- Pd₆Ag₂P [No. 225]: r2SCAN average Bader volume per Pd atom 16.6 Å³, average Bader volume per Ag atom 17.0 Å³, average Bader volume per P atom 10.2 Å³
- Y3Au4Si2 [C2/m]: r2SCAN shortest Au–Si bond length 2.47 Å, shortest Y–Au bond length 3.06 Å
- Co₂RhAl₃ [No. 123]: r2SCAN mean local plus induced spin moment per Co atom 0.41 μB
- Ba₂Sr₂Pd [No. 123]: r2SCAN cell volume per atom 50.1 A^3/atom
- GdOI [No. 129]: r2SCAN+rVV10 shifted to the HSE06 gap direct absorption onset at α = 1 μm⁻¹ 4.74 eV, calculated optical absorption onset relative to E_g 0.23 eV, direct absorption onset at α = 10 μm⁻¹ 5.12 eV, direct-transition absorption coefficient α(589 nm) 0.00 per μm, theoretical maximum power conversion efficiency of a 0.5 μm thick solar cell from direct absorption 0.0 %
- Ag₂SiS₃ [No. 36]: r2SCAN shear modulus 14.8 GPa, modulus of elasticity 40.7 GPa, transverse contraction ratio 0.38, D_calc 4.42 g/cm3, hydrostatic bulk modulus 54.3 GPa, universal anisotropic index 0.44 [experimental value: Ag2SiS3 (monoclinic, P21/c): density 4.3988 g/cm³ (calculated from X-ray cell)]
- ZrCo₆Sn₆ [No. 191]: r2SCAN per-atom electron population of the occupied Zr(4d) states 3.4, zirconium 4d band centre (filled states only, Fermi level at zero) -2.36 eV, per-atom electron population of the occupied Co(3d) states 7.9, cobalt 3d band centre (filled states only, Fermi level at zero) -2.24 eV, per-atom electron population of the occupied Sn(5s) states 1.4, tin 5s band centre (filled states only, Fermi level at zero) -8.18 eV
- Y₆Mg₂₃Co [No. 225]: r2SCAN per-atom electron population of the occupied Y(4d) states 2.5, yttrium 4d band centre (filled states only, Fermi level at zero) -1.27 eV, per-atom electron population of the occupied Co(3d) states 7.9, cobalt 3d band centre (filled states only, Fermi level at zero) -1.89 eV
- BaPt₂Sb₂ [No. 129]: r2SCAN reflectivity for light of wavelength 450 nm 37 %, reflectivity for light of wavelength 550 nm 46 %, reflectivity for light of wavelength 633 nm 53 %, reflectivity for light of wavelength 650 nm 53 %
- Ru2Zn2P [P4/mbm]: r2SCAN real part ε_1 of the complex permittivity for 633 nm light 11, imaginary part of the dielectric constant at a wavelength of 633 nm 16
- L10 FePd [No. 123]: r2SCAN interband ε_2 at 3 eV 12, interband ε_2 at 5 eV 6.1
- TaW₅Mo₄ [No. 123]: r2SCAN formation energy from the elements -0.04 eV atom⁻¹